Simulation summary

polar-face SiO2/4H-SiC structure with one Si atom near the interface replaced by C, 5.2 Å deep in a-SiO2 on C-face 4H-SiC (000-1), interface 2, 4 O neighbours / HSE06 (remark: one site in one model; one charge is only metastable; this method missed its lab check) / ε(+1/0) − E_VBM, 4H-SiC -0.28 eV / EC − ε(+1/0) of 4H-SiC 3.42 eV / thermodynamic transition level ε(+1/0) relative to the valence band maximum of amorphous SiO2 1.88 eV / EC − Et (+1/0, a-SiO2) 5.60 eV / ε(0/-1) − E_VBM, 4H-SiC 5.39 eV / EC − ε(0/-1) of 4H-SiC -2.26 eV